First-principles data

Compound, Symmetry, System, Method, Remark, Result
tetragonal Nb7Mo, #123, "neutral niobium vacancy (site 2 of 4), Nb-rich limit, 32-atom supercell", r2SCAN+SOC, doubtful: it includes the strain energy of another functional's geometry, formation energy 3.0 eV
tetragonal BaTiPt(100) surface, #129, 11.3 Å thick film, MS-PBEl, -, work function 2.6 eV